[r²SCAN+rVV10] borophosphosilicate glass (BPSG) with 3 B and 2 P atoms per 14 Si atoms (Si28B6P4O75 cell), reaction B-O + HBr → B-Br + H-O of one molecule with one B-O bond, product of attack on B bonded to 3 O at one representative 1.36 Å bond, leaving O bonded to 1 B and 1 Si, 137° bond angle at that O (remark: the glass is a bond-switching model; the attacked bond doesn't fully break): B–O distance (attacked atom to leaving atom) = 1.55 angstrom, distance between the attacked B and the Br of the molecule = 2.19 angstrom, Br–H distance (Br from the molecule, H the transferred atom) = 2.83 angstrom, internuclear distance r from the migrating H to the leaving-group O = 1.04 angstrom